Calculated properties

crystal; symmetry; system; method; remark; result
3C-SiC; F-43m; N on C's site next to a vacancy of Si, 3C polytype, charge -1, C3v symmetry, atom: the defect's N, with 3 Si as neighbours; RPBE at r²SCAN's lattice; -; highest local vibrational mode (LVM) frequency with only this atom allowed to move 733 cm^-1
corundum (Al₂O₃); -; aluminum interstitial, charge +3, S6 symmetry, atom: the defect's Al, with 6 O and 2 Al as neighbours; HSE06 at r²SCAN's lattice; -; highest local vibrational mode (LVM) frequency with only this atom allowed to move 648 cm^-1
zinc-blende ZnS; F-43m; vacancy of Zn next to interstitial H, charge -1, C3v symmetry, atom: the defect's H, with 1 S as neighbours; DFT-r2SCAN; -; "highest local vibrational mode (LVM) frequency with only this atom allowed to move 2462 cm^-1; second-highest vibrational wavenumber from the single-atom partial Hessian (all other atoms frozen) 554 cm^-1; Einstein wavenumber along the softest principal axis (all other atoms fixed) 553 cm^-1"
hafnon (HfSiO₄); -; aluminum–aluminum defect pair (Al_Si–Al_Si), charge 0, C1 symmetry, atom: the defect's Al, with 4 O as neighbours; RPBE at r²SCAN's lattice; -; highest local vibrational mode (LVM) frequency with only this atom allowed to move 693 cm^-1
wurtzite AlN; P63mc; C on N's site next to interstitial H, charge +1, Cs symmetry, atom: the defect's H, with 1 C as neighbours; DFT-r2SCAN; -; "highest local vibrational mode (LVM) frequency with only this atom allowed to move 2860 cm^-1; second-highest vibrational wavenumber from the single-atom partial Hessian (all other atoms frozen) 846 cm^-1; Einstein wavenumber along the softest principal axis (all other atoms fixed) 508 cm^-1"
HfO₂; Pca2₁, orthorhombic; tantalum–silicon defect pair (Ta_Hf–Si_Hf), charge -1, C1 symmetry, atom: the defect's Si, with 3 O as neighbours; PBEsol at r²SCAN's lattice; -; highest local vibrational mode (LVM) frequency with only this atom allowed to move 407 cm^-1
MgO; Fm-3m; N on O's site next to Na on Mg's site, charge +4, Cs symmetry, atom: the defect's Na, with 5 O and 1 N as neighbours; DFT-r2SCAN; -; "highest local vibrational mode (LVM) frequency with only this atom allowed to move 419 cm^-1; second-highest vibrational wavenumber from the single-atom partial Hessian (all other atoms frozen) 356 cm^-1; Einstein wavenumber along the softest principal axis (all other atoms fixed) 321 cm^-1"
C; Fd3̄m, cubic; nitrogen interstitial defect, charge -1, C2v symmetry, atom: the defect's N, with 3 C as neighbours; DFT-r2SCAN; -; "highest local vibrational mode (LVM) frequency with only this atom allowed to move 1398 cm^-1; second-highest vibrational wavenumber from the single-atom partial Hessian (all other atoms frozen) 1198 cm^-1; Einstein wavenumber along the softest principal axis (all other atoms fixed) 484 cm^-1"
rutile GeO₂; P4₂/mnm, tetragonal; vacancy–silicon defect pair (V_Ge–Si_Ge), charge -2, C1 symmetry, atom: the defect's Si, with 6 O as neighbours; HSE06 at r²SCAN's lattice; -; highest local vibrational mode (LVM) frequency with only this atom allowed to move 555 cm^-1
zircon (ZrSiO₄); -; yttrium–phosphorus defect pair (Y_Zr–P_Si), charge 0, C2v symmetry, atom: the defect's P, with 4 O as neighbours; DFT-r2SCAN; -; "highest local vibrational mode (LVM) frequency with only this atom allowed to move 801 cm^-1; second-highest vibrational wavenumber from the single-atom partial Hessian (all other atoms frozen) 740 cm^-1; Einstein wavenumber along the softest principal axis (all other atoms fixed) 693 cm^-1"
Si₂N₂O; Cmc2₁, orthorhombic; vacancy–fluorine defect pair (V_Si–F_O), charge -2, C1 symmetry, atom: the defect's F, with 1 Si as neighbours; RPBE at r²SCAN's lattice; -; highest local vibrational mode (LVM) frequency with only this atom allowed to move 690 cm^-1
ZnO; -; sodium incorporated on the zinc sublattice, charge -1, C3v symmetry, atom: the defect's Na, with 4 O as neighbours; PBEsol at r²SCAN's lattice; -; highest local vibrational mode (LVM) frequency with only this atom allowed to move 277 cm^-1
hexagonal La₂O₃; -; nitrogen–nitrogen defect pair (N_O–N_O), charge +2, at a 6-fold site of O and a 4-fold site of O, Cs symmetry, atom: the other of the defect's two N, with 1 N and 6 La as neighbours; DFT-r2SCAN; -; "highest local vibrational mode (LVM) frequency with only this atom allowed to move 1066 cm^-1; second-highest vibrational wavenumber from the single-atom partial Hessian (all other atoms frozen) 304 cm^-1; Einstein wavenumber along the softest principal axis (all other atoms fixed) 226 cm^-1"
InP; -; magnesium–beryllium defect pair (Mg_In–Be_In), charge 0, Cs symmetry, atom: the defect's Mg, with 3 P as neighbours; DFT-r2SCAN; "the defect has a further local mode, which wasn't calculated; further local modes may be missing"; "highest local vibrational mode (LVM) frequency with only this atom allowed to move 313 cm^-1; second-highest vibrational wavenumber from the single-atom partial Hessian (all other atoms frozen) 294 cm^-1; Einstein wavenumber along the softest principal axis (all other atoms fixed) 136 cm^-1"